Calculated properties

non-crystalline InGaZnO4 formed by cooling at 3 kelvin per picosecond, O atom (bonded to 1 Ga and 3 Zn; 3.97 Å from the defect) at interstitial H (charge -1; as H on metal; nearest metals Zn at 1.8 Å, In at 1.9 Å, Zn at 2.5 Å, In at 3.4 Å and Zn at 3.5 Å) by DFT (r2SCAN) (remark: not checked against measurements; a learned potential made the glass; usually not the lowest form at this charge; includes a lasting rearrangement of the glass; without the cell's charged background, about 0.2 eV higher per unit of positive charge; with the core hole its sign may differ) -> initial-state contribution to the O 1s binding energy shift from the average over O atoms in the defect-free film -0.36 eV, initial-state contribution to the O 1s binding energy shift, referenced to the same atom with no defect present 0.04 eV